First-principles data

Q: What does r²SCAN give for an O atom (bonded to 1 In, 1 Ga and 1 Zn; 3.21 Å from the defect) at interstitial H (charge -1; as H on metal; nearest metals In at 1.8 Å, Zn at 2.2 Å, Zn at 2.9 Å, Zn at 2.9 Å and Ga at 3.1 Å) in amorphous oxide with a metal composition of In:Ga:Zn = 1:3:2 (remark: not checked against measurements; a learned potential made the glass; usually not the lowest form at this charge; includes a lasting rearrangement of the glass; without the cell's charged background, about 0.2 eV higher per unit of positive charge; with the core hole its sign may differ)?
A: The O 1s binding energy shift in the initial-state approximation, relative to the O mean in the pristine film is -0.17 eV and the ΔEB(O 1s, initial state) with respect to the same site in the defect-free cell is 0.10 eV.

Q: What does r²SCAN give for an O atom (bonded to 2 Ga and 1 Zn; 3.20 Å from the defect) at an O vacancy (charge 0; the missing O was bonded to 1 Ga and 2 Zn; nearest metals Ga at 1.4 Å, Zn at 1.8 Å, Zn at 1.9 Å, Ga at 2.9 Å and Ga at 3.0 Å) in a-InGaZnO4 cooled at a rate of 3 × 10¹² K/s (remark: not checked against measurements; a learned potential made the glass; with the core hole its sign may differ)?
A: The O 1s binding energy shift in the initial-state approximation, relative to the O mean in the pristine film is 0.06 eV and the ΔEB(O 1s, initial state) with respect to the same site in the defect-free cell is -0.32 eV.

Q: What does r²SCAN give for an O atom (bonded to 2 Ga and 1 Zn; 3.77 Å from the defect) at an O vacancy (charge +2; the missing O was bonded to 1 Ga and 3 Zn; nearest metals Ga at 2.1 Å, Zn at 2.2 Å, Zn at 2.2 Å, Zn at 2.2 Å and Ga at 3.0 Å) in amorphous Ga-Zn-O with Ga:Zn = 1:1 (remark: not checked against measurements; a learned potential made the glass; includes a lasting rearrangement of the glass; without the cell's charged background, about 0.2 eV higher per unit of positive charge; with the core hole its sign may differ)?
A: The O 1s binding energy shift in the initial-state approximation, relative to the O mean in the pristine film is -0.25 eV and the ΔEB(O 1s, initial state) with respect to the same site in the defect-free cell is 0.02 eV.

Q: What does r²SCAN give for an O atom (bonded to 1 In and 3 Zn; 2.79 Å from the defect) at an O vacancy holding one H (charge -1; as H on metal; the missing O was bonded to 1 In, 1 Ga and 1 Zn; nearest metals Ga at 2.0 Å, In at 2.1 Å, Zn at 2.4 Å, In at 3.2 Å and Zn at 3.5 Å) in amorphous In-Ga-Zn oxide (In:Ga:Zn = 1:1:4) (remark: not checked against measurements; a learned potential made the glass; it may ionize in a larger cell; metals trap two of the electrons, and in HSE06 such forms are almost never as stable as charge +1; without the cell's charged background, about 0.2 eV higher per unit of positive charge; with the core hole its sign may differ)?
A: The O 1s binding energy shift in the initial-state approximation, relative to the O mean in the pristine film is 0.18 eV and the ΔEB(O 1s, initial state) with respect to the same site in the defect-free cell is -0.06 eV.

Q: What does r²SCAN give for an O atom (bonded to 1 In and 2 Ga; 3.60 Å from the defect) at an O vacancy holding two H (charge +2; as one H on metal and a hydroxyl; the missing O was bonded to 1 In and 2 Ga; nearest metals Ga at 1.6 Å, In at 2.1 Å, Ga at 2.7 Å, Ga at 3.0 Å and In at 3.2 Å) in amorphous In-Ga-O with In:Ga = 1:1 (remark: not checked against measurements; a learned potential made the glass; without the cell's charged background, about 0.2 eV higher per unit of positive charge; with the core hole its sign may differ)?
A: The O 1s binding energy shift in the initial-state approximation, relative to the O mean in the pristine film is 0.09 eV and the ΔEB(O 1s, initial state) with respect to the same site in the defect-free cell is 0.01 eV.

Q: What does r²SCAN give for an O atom (bonded to 4 In; 3.67 Å from the defect) at an O vacancy (charge 0; the missing O was bonded to 3 In; nearest metals In at 1.7 Å, In at 2.0 Å, In at 2.1 Å, In at 3.7 Å and In at 3.7 Å) in amorphous In-Ga-O with In:Ga = 3:1 (remark: not checked against measurements; a learned potential made the glass; the structure isn't a minimum in HSE06; it may ionize in a larger cell; with the core hole its sign may differ)?
A: The O 1s binding energy shift in the initial-state approximation, relative to the O mean in the pristine film is -0.03 eV and the ΔEB(O 1s, initial state) with respect to the same site in the defect-free cell is -0.13 eV.

Q: What does r²SCAN give for an O atom (bonded to 4 In; 3.79 Å from the defect) at an O vacancy holding one H (charge +1; as H on metal; the missing O was bonded to 3 In; nearest metals In at 2.0 Å, In at 2.3 Å, In at 2.4 Å, In at 3.1 Å and In at 3.6 Å) in amorphous oxide with a metal composition of In:Ga:Zn = 10:1:1 (remark: not checked against measurements; a learned potential made the glass; without the cell's charged background, about 0.2 eV higher per unit of positive charge; with the core hole its sign may differ)?
A: The O 1s binding energy shift in the initial-state approximation, relative to the O mean in the pristine film is 0.08 eV and the ΔEB(O 1s, initial state) with respect to the same site in the defect-free cell is 0.03 eV.

Q: What does r²SCAN give for an O atom (bonded to 4 In; 3.12 Å from the defect) at interstitial H (charge -1; as a hydroxyl; nearest metals In at 2.5 Å, In at 2.6 Å, In at 2.6 Å, In at 2.7 Å and In at 3.0 Å) in amorphous In-Zn oxide (In:Zn = 5:1) (remark: not checked against measurements; a learned potential made the glass; it may ionize in a larger cell; metals trap two of the electrons, and in HSE06 such forms are almost never as stable as charge +1; includes a lasting rearrangement of the glass; without the cell's charged background, about 0.2 eV higher per unit of positive charge; with the core hole its sign may differ)?
A: The O 1s binding energy shift in the initial-state approximation, relative to the O mean in the pristine film is 0.19 eV and the ΔEB(O 1s, initial state) with respect to the same site in the defect-free cell is -0.23 eV.